Computed values

With DFT (r2SCAN), we obtain for ZrTi8O6 [P2/m] a net magnetization of 0.00 μB/atom.

Calculations on NaAlTe2 [Pna21] with r2SCAN+rVV10 yield a bulk modulus K of 18 GPa.

With hybrid DFT (HSE06), we obtain for Ga15Si2N15 [R3m] a calculated Eg of 1.56 eV.

With DFT (r2SCAN), we obtain for a HfGaAl2(001) slab [I4/mmm] a surface energy γ of 1.80 J/m2.

Calculations on the (10-10) surface of Li2PaBr6 [P-31m] (slab: large) with the study of adsorption in HSE06+D4 (starting from r2SCAN+rVV10's structures) yield an E_ads of CO (HSE06+D4) of -0.39 eV.

With DFT (r2SCAN), we obtain for Zr3Ni5Pt4 [C2/m] a calculated Eg of 0.00 eV.

Calculations on La5Os2Si2Sb2O3Br [P4/nmm] with r2SCAN+rVV10 yield a bulk modulus K of 79 GPa.

With r2SCAN+rVV10, we obtain for Ge2NbF9 [P-3c1] a ρ of 3.72 g/cm^3, a decomposition energy (negative if stable) of 31 meV/atom and an atomisation energy per atom of 4.67 eV atom⁻¹.

Calculations on B20 MnGe with r2SCAN, by a search for non-collinear orders yield a net magnetic moment (non-collinear calculation) of 0.00 μB per formula unit.

Calculations on K13Sc24S40 [R-3m] with r2SCAN+rVV10 yield a modulus of elasticity in shear of 33 GPa and a Young modulus of 83 GPa.

With DFT (r2SCAN), we obtain for TiSn2O6 [P42/mnm] a modulus of elasticity in shear of 104 GPa and a Young modulus of 270 GPa.

With HSE06+D3, we obtain for CuIn4SbF20 [P-1] (remark: the magnetic order is undecided) a net magnetization of 0.08 μB/atom.

Calculations on Ca2Y8Th2C15 [P2/m] with DFT (PBEsol) yield a modulus of elasticity in shear of 51 GPa and a Young modulus of 132 GPa.

Calculations on a Sr3CaHfO6(11-20) slab [R-3c] with DFT (r2SCAN) yield an ionization energy of 4.00 eV.

Calculations on CuMnO3 [P-1] with r2SCAN+U yield a net magnetization of 0.40 μB/atom.

With DFT (r2SCAN), we obtain for a Nb3Rh2B4(010) slab [Immm] a surface energy γ of 2.34 J/m2.